* Y-substituted GaN in the layered hexagonal phase, kept flat, with Y at 8.33% cation-site occupancy, in-plane lattice fixed to that of wurtzite (0001) at -2% biaxial strain, one Ga44Y4N48 special quasirandom structure: HSE06 on r2SCAN+rVV10 geometries (remark: not checked against measurements) relative energy with respect to the wurtzite film 578.8 meV per formula unit
* TaN (P-6m2): PBEsol on rescaled r2SCAN geometries E_f -1.33 eV per atom; vs observed: TaN (phase not stated): formation enthalpy = -252.3 kJ/mol, or -1.307 eV/atom (298 K)
* N_Te defect in a free-standing GaTe monolayer: hybrid DFT (HSE06) (remark: the defect holds the carrier little better than the perfect sheet does; such values missed their lab check) trap level Et − Ev (+1/0) -0.14 eV, trap depth Ec − Et (+1/0) 2.31 eV, ε(+1/0) vs. vacuum -5.87 eV
* bare (0001) face of ruthenium, reaction HfCp(NMe2)3 → Hf(C5H5)(NMe2)2* + NMe2* (HfCp(NMe2)3 = (cyclopentadienyl)tris(dimethylamido)hafnium) at a full inhibitor layer of benzenethiol (bound by PhSH → C6H5* + S* + ½ H2; 1.9 per nm²), supercell area of 1.57 nm²: rev-vdW-DF2//r2SCAN+rVV10 (remark: not checked against measurements; from a constrained structure, not a true saddle; the inhibitors move aside, over an unknown barrier) saddle-point energy relative to the isolated reactants 1.23 eV, barrier height measured from the adsorbed state 2.03 eV, shift of the transition-state energy by the inhibitor, inhibited less uninhibited surface, each at its best site 3.00 eV
* fluorine-containing [1-10] symmetric tilt boundary Σ11(113) in bcc molybdenum, interstitial dopant, areal concentration 1.01×10¹⁸ m⁻²: r2SCAN + Landauer transport (remark: this method missed its lab check on pure metals' clean boundaries; may not be converged) ΔRA relative to the clean boundary 0.056 fΩ m², resistance-area product 0.914 fΩ m², average probability of electron reflection 52.7 %, ballistic Landauer conductance per unit area 0.5768 ×10¹⁵ S/m²
* α-cristobalite SiO2(101) with 4.9 single silanols per nm², etch step (*O)2SiF2 + CHF3(g) → (*O)SiF3 + *OCHF2 (CHF3 breaking the Si-O back bond; once the site has reacted with 1 HF), 1.63 nm² cell: transition-state theory on HSE06-D3(BJ)//r2SCAN+rVV10 (remark: r2SCAN+rVV10 missed its lab check on barriers) log10 of the elementary-step rate per free surface site in s⁻¹ from the gas at p = 1 Torr and T = 25 °C -39.2, log10 of the elementary-step rate per free surface site in s⁻¹ from the gas at p = 1 Torr and T = 250 °C -21.8, log10 of the elementary-step rate per free surface site in s⁻¹ from the gas at p = 1 Torr and T = 600 °C -12.3, log10 k (k in s⁻¹, reaction from the adsorbed state, 25 °C) -31.7, log10 k (k in s⁻¹, reaction from the adsorbed state, 250 °C) -13.2
* sinoite (N2OSi2), Al_Si-Al_Si, C1 geometry, q = -1: DFT (r2SCAN) length of the defect's Al-O bond 1.701 Å, total magnetic moment (spin contribution) 1 μ_B
* the aqueous cleavage of the Si-O bond of SiF3-OSi(OH)3 (a cluster model of SiO2) by water (helped by NH3), 3 further explicit waters, etchant at 1 mol/L, an alternative to the lowest path found, associative path: r2SCAN-D4/SMD//B3LYP-D4 (remark: this method missed its lab check) effective activation Gibbs energy at 25 °C (maximum rise above the lowest preceding minimum, reactants included) 64.1 kJ/mol
* a-InGaZnO4, O atom (bonded to 1 In, 1 Ga and 2 Zn; to 1 In, 1 Ga and 1 Zn without the defect; 3.92 Å from the defect) at interstitial H (charge +1; as a hydroxyl; nearest metals Zn at 2.2 Å, In at 2.6 Å, Ga at 2.7 Å, In at 2.8 Å and Ga at 2.9 Å): DFT (r2SCAN) (remark: not checked against measurements; a learned potential made the glass; without the cell's charged background, about 0.2 eV higher per unit of positive charge; with the core hole its sign may differ) ΔEB(O 1s, initial state) with respect to the pristine-film O average 0.49 eV, ΔEB(O 1s, initial state) with respect to the same site in the defect-free cell 0.44 eV
* CH3C(O)CHC(CH2)O* + O* → CH2C(O)CHC(CH2)O* + OH* on Pt(111): rev-vdW-DF2 (remark: this method missed its lab check; the barrier may be too low, as DFT didn't follow the whole path) transition-state energy relative to the separately adsorbed reactants 0.96 eV
* reactant complex of the gas-phase protolysis MoOCl4 + CH3CH(CH3)OH → MoO(CH3CH(CH3)O)Cl3 + HCl, multiplicity = 1: ωB97X-D3(BJ) H-Cl internuclear distance for the bond formed in going from reactants to products 2.77 Å, hydrogen-chlorine bond order from Mayer analysis for the bond that the reaction forms 0.00
* coherent rutile TiO2/HfO2 multilayer with periodic (001) stacking, single-domain C2/m phase at 0 K, repeating sequence of 5 and 1 cation layers, strain clamped at the stress-free state, undistorted rutile axes with a ≤ b: r2SCAN+rVV10 with PBEsol's Born charges and ε∞ (remark: this method missed its lab check; the rutile cell can't hold a distortion that may lower it; a very soft mode makes the permittivity uncertain normal to the layers; undoped rutile TiO2 comes out much too soft) smallest principal value of the zero-frequency dielectric tensor 159, intermediate principal static relative permittivity 419, largest principal zero-frequency dielectric constant 680
* the gas-phase reaction TiCl4 + SiH4 → TiHCl3 + SiH3Cl: r2SCAN-D4//PBE0-D3(BJ) (remark: not checked against measurements) single-step enthalpy barrier at 298 K from separated reactants 122.0 kJ/mol
* bare TiN(100), reaction Ru(dmbd)(CO)3 → Ru(dmbd)(CO)2* + CO* (Ru(dmbd)(CO)3 = tricarbonyl(2,3-dimethylbutadiene)ruthenium) at a full inhibitor layer of acetylacetone (enol) (bound by Hacac → C5H7O2* + ½ H2; 3.4 per nm²), less one molecule per cell,, 1.78 nm² cell, gas at 10 Pa: transition-state theory on optB88-vdW//r2SCAN+rVV10 (remark: not checked against measurements; its electronic state is in doubt; the product can fall back, so it assumes a further step that takes 1 s; with estimated vibrations) lg(r_net / s⁻¹) per site, competing pathways excluded, T = 150 °C -11.9, lg(r_net / s⁻¹) per site, competing pathways excluded, T = 250 °C -12.7, lg(r_net / s⁻¹) per site, competing pathways excluded, T = 350 °C -13.3
* MeSH adsorbed on hydroxylated monoclinic ZrO2(-111), with 4.5 bridging OH per nm², coverage 0.75 per nm², reacted: split into CH3S (on Zr) and H (on O), 1 S-H bond opened: r2SCAN+rVV10 (remark: not checked against measurements; other products may be lower) reactive adsorption energy from the gas (negative if exothermic) -1.03 eV
* orthorhombic ordered Hf0.5Zr0.5O2 (#65), point defect Sb_Hf: DFT (r2SCAN) nearest-neighbor Sb-O distance (charge state +1) 2.00 Å, displacement of Sb from the lattice site in charge state +1 0.00 Å
* the gas-phase oxidative addition NiCl2 + SiH4 → NiH(SiH3)Cl2: ωB97M-V//ωB97X-D3(BJ) (remark: this method missed its lab check on transition metals' reaction enthalpies; spin-contaminated; a species has a lower, rearranged form; a species is a high-lying singlet, not what would really form) ΔH of reaction at 298 K 179.8 kJ/mol, free enthalpy of reaction ΔrG at 100 °C and 1 bar 220.6 kJ/mol, free enthalpy of reaction ΔrG at 200 °C and 1 bar 231.6 kJ/mol, free enthalpy of reaction ΔrG at 300 °C and 1 bar 242.4 kJ/mol, free enthalpy of reaction ΔrG at 400 °C and 1 bar 252.9 kJ/mol
* bare Mo(110) versus amorphous Si3N4 with 4.3 NH2 and 4.3 NH per nm², initial uptake of Mo(C6H6)2 after the inhibitor (dimethylamino)trimethylsilane (100 Pa; a full layer wherever it stays), precursor pressure of 10 Pa: transition-state theory on r2SCAN+rVV10 (no better than guessing on published processes) (remark: this method missed its lab check on sticking probabilities; first steps on ideal surfaces, not a film's selectivity; one patch of a glass that a learned potential made; the limits are for a further step that takes 1 s or no time; the slab has a lower form; this approach missed its lab check on selectivity; uptake on Mo(110) is rough; uptake on Si3N4 may be too low) lower bound on the uptake rate on Mo(110) relative to that on Si3N4 at 150 °C, as log10 10.2, lower bound on the uptake rate on Mo(110) relative to that on Si3N4 at 250 °C, as log10 8.3, lower bound on the uptake rate on Mo(110) relative to that on Si3N4 at 350 °C, as log10 7.0, upper estimate of log10 of the uptake rate on Mo(110) relative to Si3N4 at 150 °C 13.9, upper estimate of log10 of the uptake rate on Mo(110) relative to Si3N4 at 250 °C 11.1, upper estimate of log10 of the uptake rate on Mo(110) relative to Si3N4 at 350 °C 9.3
* gas-phase reaction Sn(nPr)4 → SnH(nPr)3 + propene: PBE0-D3(BJ) (remark: not checked against measurements) enthalpy of activation at 298 K (one step) 292.0 kJ/mol, activation entropy ΔS‡ at T = 298 K and p = 1 bar for a single step 8 J/(mol K)
* β-Si3N4(0001) with 6.0 NH2 and 6.0 NH per nm², band of the symmetric N-H stretch of weakly hydrogen-bonded NH2 bonded to Si (one mode per cell) at the reacting site after the step N-MoCl4* + NH3 → N-MoCl3(NH2)* + HCl (earlier: MoCl5 binds at N-H and loses Cl as HCl; one surface proton had also moved), 1.5 nm² cell: DFT (PBEsol) (remark: such values missed their lab check in r2SCAN+rVV10; the product may have lower forms) harmonic vibrational frequency 3356 cm⁻¹
* an O vacancy in amorphous In-Zn oxide (In:Zn = 1:1), 162-atom sample no. 4: HSE06 (relaxed in HSE06) (remark: a learned potential made the glass; not checked against measurements; the highest saddle's energy is only estimated) long-range diffusion barrier relative to the most stable site, q = +2 1.47 eV
* gas-phase reaction SiMe3Cl → SiMe3 + Cl: r2SCAN-D4//PBE0-D3(BJ) BDE_298 481.4 kJ/mol
* octafluorocyclobutane adsorbed on bare β-Ga2O3(010), 0.73 intact molecules per nm²: r2SCAN+rVV10 (remark: the surface is metastable, as it has a lower form) shortest F-Ga bond length between adsorbate and surface 2.31 Å, maximum adsorption-induced C–F bond length change -0.018 Å
* RuSi thermal ALD (Ru(CO)5/purge/SiH2I2/purge) on RuSi(110) (CsCl-type, Ru/Si-terminated), doses: 10 Pa for 2 s then 100 Pa for 10 s, with 5 s purges: a mean-field microkinetic model on optB88-vdW//rev-vdW-DF2 (worse than guessing on published processes) (remark: this model missed its lab check; growth from the precursor alone may be false; the model has no sink for the precursor's carbon, so any that stays limits growth; some by-products' volatility is assumed; unlimited, CVD-like growth from an endless supply of gas, off the film's composition) net Ru atom uptake per ALD cycle at 300 °C 31000 atoms/nm², net Si atom uptake per ALD cycle at 300 °C 47000 atoms/nm²